{"compound": "Sc3Pd2In3", "space_group": "P-62m, hexagonal", "system": "(10-10)-oriented surface, slab thickness = 6.4 Å", "method": "r2SCAN+rVV10+SOC", "E_vac − EF [eV]": 3.79}
{"compound": "NiAgCu2", "space_group": "R3m, rhombohedral", "system": "(11-20)-oriented surface, slab thickness = 6.6 Å", "method": "r2SCAN", "E_vac − EF [eV]": 4.31}
{"compound": "HgTl", "space_group": "Pm-3m, cubic", "system": "(110)-oriented surface, slab thickness = 8.0 Å", "method": "HSE03+SOC", "remark": "doubtful", "E_vac − EF [eV]": 3.94}
{"compound": "LaPd4Sn6", "space_group": "I-42m, tetragonal", "system": "(001)-oriented surface, slab thickness = 5.0 Å", "method": "HSE06", "E_vac − EF [eV]": 4.31}
{"compound": "L12 TiIr3", "space_group": "Pm-3m, cubic", "system": "(111)-oriented surface, slab thickness = 8.9 Å", "method": "LDA", "E_vac − EF [eV]": 5.35}
{"compound": "Zr2Sn", "space_group": "Pnma, orthorhombic", "system": "(001)-oriented surface, slab thickness = 4.6 Å", "method": "LDA", "E_vac − EF [eV]": 4.17}
{"compound": "SrCrMn2F8", "space_group": "Cmmm", "system": "(100) surface, 3.5 Å film", "method": "AM05", "remark": "not the ground state", "E_vac − EF [eV]": 3.99}
{"compound": "ThAu2Si2", "space_group": "I4/mmm, tetragonal", "system": "(100)-oriented surface, slab thickness = 8.6 Å", "method": "MS0", "E_vac − EF [eV]": 4.40}